Computed values

Crystal & Space group & Theory & G [GPa] & Modulus of elasticity [GPa] & Lateral contraction ratio ν & Mass density [g/cm³] & Inverse volume compressibility [GPa] & Universal anisotropy index A^U \\
\hline
orthorhombic strontium platinum germanide (Sr2Pt2Ge) & Fdd2, #43 & DFT-r2SCAN & 29.6 & 77.8 & 0.31 & 8.95 & 69.1 & 0.14 \\